Task: estimate the DFT (r2SCAN) result for Heusler Co2HfGa.
Answer: permittivity at 633 nm (ε1) 9.8 and permittivity at 633 nm (ε2) 18

Q: What does r²SCAN+U give for Li3CuNi2O6 (lithium copper nickel oxide) in #12?
A: The theoretical band gap is 0.2 eV.

Q: What does DFT (r2SCAN) give for SrCu2Zn in Pmmn?
A: The width of hyperbolic range is 0.10 eV and the mean interband ε2 from 800 to 2500 nm is 17.

Task: estimate the r²SCAN+U result for GdAg2FeO4 (gadolinium silver iron oxide) in #164.
Answer: field gradient Vzz (Fe) 7.06 ×10²¹ V/m² and field gradient's asymmetry (Fe) 0.00